| compound | space group | case | functional | remark | result |
|---|---|---|---|---|---|
| β-NaFeO2-type LISe | - | - | rSCAN | doubtful: it includes the strain energy of another functional's geometry | ΔH_f -1.04 eV atom⁻¹ |
| 1T-platinum(IV) selenide | P-3m1, trigonal | [1-100] axis strained uniaxially by -3% | optB88-vdW | doubtful: it relaxed to a cell whose proportions differ from the given one's by over 8% | lowest zone-centre optic mode frequency (negative when imaginary) 159.9 1/cm |
| Sc5BN6 | P3m1, trigonal | - | PBE | - | calculated band gap 1.47 eV |
| Bi2Zn3S2Cl8 | C2/m, monoclinic | -1.5% (001) biaxial strain | HSE06@PBE | doubtful: the step to a band edge, which was taken from another method's bands, may not hold here | calculated direct band gap 3.990 eV |
| B3N2P | Cm, monoclinic | [010] axis strained uniaxially by +1.2% | LDA | - | m_h* (harmonic average over directions) 0.529 m_0 |
| germanium(II) telluride | - | 2D sheet | HSE06@PBE | - | calculated band gap 0.86 eV |
| LaLi3PSb | P3m1, trigonal | - | PBE | - | elastic constant C13 21.49 GPa; elastic constant C33 100.5 GPa; elastic constant C44 31.07 GPa; polycrystalline Poisson's ratio ν (Hill average) 0.217; longitudinal wave speed c_L in a polycrystal 4.652 km s⁻¹; polycrystalline shear wave velocity 2.797 km s⁻¹ |
| ZnCd2S3 | P3m1, trigonal | at the lattice parameters of Cd2ZnSe3 | PET-OMAD-S (machine-learned potential) | - | bulk modulus K 34 GPa |
| WNi3GeSi3 | Pm | - | revPBE | - | calculated band gap 0.00 eV |
| Pt3TeS2Se3 | - | 2D sheet, +1% equibiaxial in-plane strain | PBEsol | - | ionization potential (IP) 5.69 eV |
| CSi7 | Amm2, orthorhombic | - | r²SCAN | - | mean atomic volume 17.4 Å^3/atom |
| HfSiO4 | P21 | - | PBE0 | - | calculated direct band gap 7.058 eV |
| CrTlTe2 | P4/mmm, tetragonal | - | PET-OMat-S (machine-learned potential) | doubtful: it relaxed to a cell whose proportions differ from the given one's by over 8% | mean atomic volume 28.1 Å^3/atom |
| HCrO2 | Cmcm, orthorhombic | - | PBEsol | - | total magnetic moment per atom 0.75 μB per atom |
| FeNi3 | R-3m, rhombohedral | [0001] axis strained uniaxially by -2.4% | EAM (force field) | - | energy difference ΔE with respect to the unstrained lattice 5.927 meV per atom; σ (uniaxial, tension positive) -7.212 GPa |
| TaRuLaNaO6 | F-43m, cubic | - | CHGNet 0.3.0 (machine-learned potential) | - | lowest zone-centre optic mode frequency (negative when imaginary) -226.6 1/cm |